Calculated properties

Compound & Space group & System & Theory & Result \\
\hline
FePtAuCu & I-4m2 & - & vdW-DF2 & N(E) within ~0.2 eV of EF 0.847 states/eV per atom; avg. Fermi velocity vF 2.600 10⁵ m/s; spin polarisation in the vicinity of the Fermi level -70.06 %; maximum spin magnetic moment on a single atom 3.056 Bohr magnetons \\
PtNiSi2 & #6 & +1.6% biaxial strain in the (001) plane & PBEsol & average volume per atom 13.6 Å³/atom \\
YAg7O12 & #204 & - & SevenNet-l3i5 (machine-learned potential) & average volume per atom 12.7 Å³/atom \\
Ta4RhNi & I422 & - & optB86b-vdW & N(E) within ~0.2 eV of EF 0.859 states/eV per atom \\